First-principles data

pristine monoclinic HfO₂(001), surface Hf atom (bonded to 6 O and H; 1.0 Å below the adsorbate-free surface's top heavy atom) beside reacted SiH4 (split into SiH3 (on Hf and O) and H (on Hf)), areal coverage of 0.95 per square nanometer by PBEsol ΔSCF on r2SCAN+rVV10 geometries (remark: its lab check passed, but had no case like this; the surface is metastable, as it has a lower form; other products may be lower; less sure for a transition metal in a compound) → E_B(Hf 4f7/2) − E_B(substrate Hf 4f7/2) -0.20 eV